DFT results

TM gives In2GaBP3Sb (space group Amm2) (remark: doubtful: the cell isn't fully relaxed) a mean electron effective mass of 0.22 m_e.
r²SCAN predicts that KNa2Ag3SbP (space group R3m) has a calculated smallest direct gap of 0.923 eV.
mTASK predicts that MgGe2S2Se (space group Immm) has a hole mass (harmonic mean over directions) of 0.214 m_e.
GGA-PBEsol predicts that MnPd5 (space group Cmmm) has a volume of 14.4 Å³/atom.
HSE06 gives CoNi3Si8 (space group Pm-3m) (-2.25% uniaxial strain along [110], other dimensions held) a density of states within about 0.4 eV of the Fermi level of 0.101 states/eV per atom.
GGA-PBEsol predicts that KSnSeS2 (space group P1) has a longitudinal speed of sound in a polycrystal of 2.843 km/s, a transverse speed of sound in a polycrystal of 1.478 km/s and an elastic Debye temperature of 161.1 K.
GGA-PBEsol predicts that LiO2Cl (space group Cmcm) has a static dielectric constant of 5.2.
BLYP+U predicts that HfTiN2O (space group I4mm) (ε_biax = +1.6% in the (110) plane) has an energy relative to the unstrained cell of 8.764 meV/atom and a mean in-plane stress, positive in tension of 5.214 GPa.
r²SCAN gives Pd5Pt (space group Cmmm) (remark: without LO-TO splitting) a highest zone-center phonon frequency of 216 cm-1.
GGA-PBEsol gives MgGeN2 (space group R3m) (uniaxial strain ε = +0.5% along [0001]) an energy relative to the unstrained cell of 0.247 meV/atom and a uniaxial stress, positive in tension of 1.389 GPa.
RPA@r²SCAN gives HfIrAl (space group F-43m) a formation energy of -0.67 eV/atom.
PET-OMat-S+D3(BJ) (machine-learned potential) gives Ga3Al3TeSe2S3 (space group P31m) (+2% biaxial strain in the (0001) plane) a lowest optical phonon at the zone centre (negative if imaginary) of 70.11 cm⁻¹.
GGA-PBEsol predicts that CoNi2CuAl4 (space group Pmmm) has an elastic Debye temperature of 510.9 K.
PET-OMAD-S (machine-learned potential) predicts that ZrGeO4 (space group I4_1/amd) has a bulk modulus of 198 GPa. In the lab, ZrGeO4 (I41/a) shows a bulk modulus of 238 GPa.
SCAN+rVV10 predicts that ZrSiC2 (space group R3m) has a hole mass (harmonic mean over directions) of 0.812 m_e.
r²SCAN+D3(BJ) gives SrOBr (space group C2/m) (1.5 GPa) (remark: without LO-TO splitting) a highest zone-center phonon frequency of 834 cm-1.